Simulation summary

When Li_C in 4H-silicon carbide [P6₃mc] (4H, C k site, -1 charge state, off-center Li, resembling a vacancy–interstitial pair, free-carrier scattering neglected, defect concentration 1×10²⁰ cm⁻³) is calculated with r2SCAN + T-matrix and Boltzmann transport (remark: this method missed its lab check on dopants that give free carriers), the mean inverse phonon lifetime at 2 THz from the defect mass difference alone is 0.0023 ns⁻¹, the mean inverse phonon lifetime at 3 THz from the defect mass difference alone is 0.011 ns⁻¹, the mean inverse phonon lifetime at 4 THz from the defect mass difference alone is 0.036 ns⁻¹, the mean inverse phonon lifetime at 6 THz from the defect mass difference alone is 0.19 ns⁻¹, the mean inverse phonon lifetime at 8 THz from the defect mass difference alone is 0.71 ns⁻¹ and the mean inverse phonon lifetime at 12 THz from the defect mass difference alone is 1.4 ns⁻¹.